Crystal	Symmetry	Case	Method	Remark	Defect formation enthalpy ΔH_f [eV]
Cu3Sn	#194	neutral Cu vacancy, 24-atom simulation cell, Cu-rich chemical potentials	PET-OMat-S (machine-learned potential)	-	0.28
ZrN	#194	neutral N vacancy, 36-atom simulation cell, Zr-rich chemical potentials	DFT-r2SCAN	doubtful: it includes the strain energy of another functional's geometry	-0.15